{"compound": "Ti3Nb2Co", "space_group": "#123", "method": "DFT-PBEsol", "DOS within ~0.4 eV of EF [states/eV per atom]": 1.250, "frequency of the highest optical mode at Γ in the computed cell [cm-1]": 282.4}
{"compound": "Pt2AgB", "space_group": "#65", "method": "DFT-PBEsol", "DOS within ~0.4 eV of EF [states/eV per atom]": 0.353, "frequency of the highest optical mode at Γ in the computed cell [cm-1]": 723.5}
{"compound": "Sc8Zr2ZnHg", "space_group": "I4/mmm", "method": "DFT (r2SCAN)", "DOS within ~0.4 eV of EF [states/eV per atom]": 1.274, "frequency of the highest optical mode at Γ in the computed cell [cm-1]": 221.6, "alloy formation enthalpy from the P4/mmm parent compounds Sc4ZrZn and Sc4ZrHg [meV/atom]": 7.098}
{"compound": "MnNi2CuN", "space_group": "#123", "method": "optB86b-vdW", "remark": "not the ground state", "DOS within ~0.4 eV of EF [states/eV per atom]": 0.784, "electron spin polarization in an energy window around EF [%]": -16.18, "largest on-site spin moment [Bohr magnetons]": 3.127}
{"compound": "ScZrIn", "space_group": "#63", "method": "optB86b-vdW", "DOS within ~0.4 eV of EF [states/eV per atom]": 1.227}
{"compound": "TaNi2", "space_group": "I4/mmm", "method": "hybrid DFT (HSE06)", "DOS within ~0.4 eV of EF [states/eV per atom]": 0.300, "frequency of the highest optical mode at Γ in the computed cell [cm-1]": 265.5}
{"compound": "YAgAl", "space_group": "#187", "method": "DFT (r2SCAN)", "DOS within ~0.4 eV of EF [states/eV per atom]": 0.512, "Drude plasma energy ħω_p averaged over directions [eV]": 3.505, "basal-plane Drude plasma energy ħω_p [eV]": 3.410, "c-axis Drude plasma frequency [eV]": 3.686, "ρ × λ (directional average) [10⁻¹⁶ Ω m²]": 22.55, "basal-plane ρλ [10⁻¹⁶ Ω m²]": 25.59}
{"compound": "Sn7C", "space_group": "#215", "method": "hybrid DFT (HSE06)", "DOS within ~0.4 eV of EF [states/eV per atom]": 0.238}
{"compound": "FeS", "space_group": "P63/mmc", "method": "AM05", "DOS within ~0.4 eV of EF [states/eV per atom]": 1.167}
{"compound": "Zr5MoN6", "space_group": "#164", "method": "DFT (r2SCAN)", "DOS within ~0.4 eV of EF [states/eV per atom]": 0.431}
{"compound": "SnGe5", "space_group": "#8", "method": "DFT (r2SCAN)", "DOS within ~0.4 eV of EF [states/eV per atom]": 0.053}
{"compound": "Cd2Rh2Ge", "space_group": "#12", "method": "DFT-PBEsol", "DOS within ~0.4 eV of EF [states/eV per atom]": 0.421, "frequency of the highest optical mode at Γ in the computed cell [cm-1]": 325.7}
{"compound": "Ba2AuAgAs2", "space_group": "#38", "method": "hybrid DFT (HSE06)", "DOS within ~0.4 eV of EF [states/eV per atom]": 0.029}
{"compound": "Sr2MoH2", "space_group": "Fmmm", "method": "optB86b-vdW+SOC", "DOS within ~0.4 eV of EF [states/eV per atom]": 0.733, "largest on-site spin moment [Bohr magnetons]": 3.213, "maximum absolute site-resolved orbital moment m_orb [Bohr magnetons]": 0.010}
{"compound": "BaCaNi2Si2", "space_group": "P4mm", "method": "DFT-PBEsol", "DOS within ~0.4 eV of EF [states/eV per atom]": 0.723}
{"compound": "IrGe", "space_group": "#62", "method": "DFT-PBEsol", "DOS within ~0.4 eV of EF [states/eV per atom]": 0.527}
{"compound": "Zr2VMo3N6", "space_group": "#149", "method": "MGGAC", "DOS within ~0.4 eV of EF [states/eV per atom]": 0.351}
{"compound": "Ta2Nb3WC4", "space_group": "#6", "method": "DFT (r2SCAN)", "DOS within ~0.4 eV of EF [states/eV per atom]": 0.426, "shear modulus (VRH average) [GPa]": 142.7, "E_VRH [GPa]": 365.9, "frequency of the highest optical mode at Γ in the computed cell [cm-1]": 654.5, "alloy formation enthalpy from the R-3m parent compounds TaNb2C2 and TaW2C2 [meV/atom]": -0.875, "VRH Poisson's ratio": 0.283}
{"compound": "BaBiO3", "space_group": "#2", "method": "DFT (LDA)", "DOS within ~0.4 eV of EF [states/eV per atom]": 0.084}
{"compound": "MgHfNi2", "space_group": "#65", "method": "optB88-vdW", "DOS within ~0.4 eV of EF [states/eV per atom]": 0.627}
{"compound": "NiCu4In", "space_group": "#191", "method": "hybrid DFT (HSE06)", "DOS within ~0.4 eV of EF [states/eV per atom]": 0.303}
{"compound": "SrAu2Al3", "space_group": "#191", "method": "MS-PBEl", "DOS within ~0.4 eV of EF [states/eV per atom]": 0.350}
{"compound": "Ba2SrLa3Ca6", "space_group": "#107", "method": "vdW-DF3-opt1", "DOS within ~0.4 eV of EF [states/eV per atom]": 1.456}
{"compound": "Sr3LaFe4C4", "space_group": "#107", "system": "with the lattice vectors of Ca3LaFe4C4", "method": "optB86b-vdW+U", "DOS within ~0.4 eV of EF [states/eV per atom]": 0.835}